dissociation of adsorbed CH3CH2OH into adsorbed CH3CHOH and H on Ru(0001)
functional: RPBE//rev-vdW-DF2
remark: not checked against measurements
reaction energy with each species adsorbed separately: 0.09 eV

bare Mo(110), reaction MoO2Cl2 → MoO2Cl* + Cl*, 1.12 nm² cell
functional: RPBE//r2SCAN+rVV10
remark: not checked against measurements; other bonds change too
energy of the adsorbed products relative to the separated reactants, with surface annealing: -3.26 eV